crystal  case  method  remark  change in the cell's dipole moment on adsorption (positive if its positive end points outward) [e Å]  ΔZPE for adsorption [eV]  entropy change upon adsorption within the harmonic approximation, T = 250 °C, p = 1 bar [J/(mol K)]
SiOCH, modeled as methylated amorphous SiO$_{2}$ with 2.8 Si-CH$_{3}$ and 1.4 OH per nm²  H2O adsorbed on a full inhibitor layer of acetic acid (bound by AcOH + OH* → C2H3O2* + H2O; 0.7 per nm²), lateral cell area: 1.45 nm²  r²SCAN+rVV10  one patch of a glass that a learned potential made; the slab may have a lower form  -0.19  0.09  -127